DFT results

We ran HSE on a (010)-oriented TlMgCsTe₂ surface in C2/m (4.7-Å-thick slab) and found that its theoretical E_g is 2.84 eV. We ran HSEsol on a (100)-oriented ScBaSi surface in P4/nmm (4.8-Å-thick slab) and found that its theoretical E_g is 0.00 eV. We ran HSE on the (100) surface of Co3B in Pnma (5.1 Å film) and found that its theoretical E_g is 0.00 eV. Experiment gives bulk Co3B (Pnma) a band gap of 0 eV (a metal, no gap). We ran GGA-PBEsol on MoNiAs in P-62m and found that its theoretical E_g is 0.00 eV. We ran rVV10 on an ultrathin sheet of TiPt₃TeSe₇ in Cm (1L nanosheet) and found that its theoretical E_g is 0.37 eV. When a (10-11)-oriented Hf₂CN₄ surface in P-3m1 (8.5-Å-thick slab) is calculated with HSE, the theoretical E_g is 3.95 eV. We ran HSE12 on Y₆C₂PS₃ in C2/m and found that its theoretical E_g is 0.00 eV. We ran GGA-PBEsol on a (010)-oriented Ni₃CoFe₂ surface in Cmmm (5.2-Å-thick slab) and found that its theoretical E_g is 0.00 eV.